| Formula | System | Functional | Remark | C-Al distance in the product between the atoms that were meant to bond [Å] |
|---|---|---|---|---|
| F-terminated α-Al2O3(0001) (10.2 F/nm²) | ligand transfer F* + Al(CH3)3 → CH3* + AlF(CH3)2, which hands CH3 to a top Al atom (originally bonded to 2 O and 2 F; already with 1 CH3 in place of as many F), 1.37 nm² supercell | r2SCAN+rVV10 | the ligand ends on another atom; the starting surface has a lower form | 4.84 |